Calculated properties

PW91 predicts that Al(Si) (site 2 of 2) in Si₃As₄ [P31c, No. 159] (1 in 12) has a calculated gap between filled and empty levels of 0.000 eV.
PBEsol gives Ga(In) (10-fold site) in InTe [I4/mcm, No. 140] (1 in 16) a calculated gap between filled and empty levels of 0.000 eV.
PBE+D3(BJ) predicts that Te(Cl) (next to 3 Mo) in WMoP₂Cl₂ [P3m1, No. 156] (1 in 8) has a calculated gap between filled and empty levels of 0.000 eV.
PBEsol predicts that La(Mg) (site 2 of 2) in Mg₂Zn₅O₇ [R3m, No. 160] (1 in 6) has a calculated gap between filled and empty levels of 0.000 eV.
PBEsol+D3(BJ) predicts that Bi(Mg) (next to 4 S) in Cd₂Mg₂S₃Se [Pmm2, No. 25] (12.5% Bi) has a calculated gap between filled and empty levels of 0.000 eV.
r2SCAN gives Ga(Ge) (next to 1 Ge and 3 Si) in Ge₂Si₅ [R3̄m, No. 166] (25% Ga) a calculated gap between filled and empty levels of 0.000 eV.
r2SCAN predicts that Ga substituting for Ge (site 2 of 2) in 4H-Ge [P63/mmc] (3.12% Ga) has a calculated gap between filled and empty levels of 0.000 eV.
HSE06@PBE gives neutral V(Sn) in SnSi₂O₆ [C2, No. 5] (36-atom cell) a calculated gap between filled and empty levels of 2.697 eV, a net spin moment of the cell of 4 μB and a largest spin moment on one atom of 0.482 μB.
PBE gives Mn(Al) (site 1 of 2) in InGa₃Al₂N₆ [Cm, No. 8] (25% Mn) a calculated gap between filled and empty levels of 0.043 eV.
PBEsol predicts that Mg(Na) (9-fold site) in Na₂Mn₂AsSb [P4mm, No. 99] (1 in 8) has a calculated gap between filled and empty levels of 0.000 eV.
PW91 predicts that YScN₂ [P4/mmm, No. 123] has a calculated gap between filled and empty levels of 0.080 eV.
PBE predicts that I(S) (site 2 of 3) in Pb₃Sn₂S₅ [C2/m, No. 12] (1 in 15) has a calculated gap between filled and empty levels of 0.000 eV.
PBE gives SrCrO₂ [P4/mmm, No. 123] a calculated gap between filled and empty levels of 0.000 eV.
AM05+U predicts that Mn(Sn) (next to 2 Ge and 2 Si) in Sn₃Si₃Ge₁₀ [Imm2, No. 44] (1 in 6) (remark: doubtful: the moment doesn't fit the electron count, so bands are partly filled on this k-mesh) has a calculated gap between filled and empty levels of 0.000 eV.
PW91 gives neutral Se(Pb) (next to 5 S and 1 Se) in Pb₂Sn₄S₃Se₃ [Pm, No. 6] (24-atom cell) a calculated gap between filled and empty levels of 0.000 eV.
LDA predicts that Cd(Zn) (site 1 of 4) in Hg₂Zn₂S₃Se [P3m1, No. 156] (1 in 12) has a calculated gap between filled and empty levels of 0.000 eV.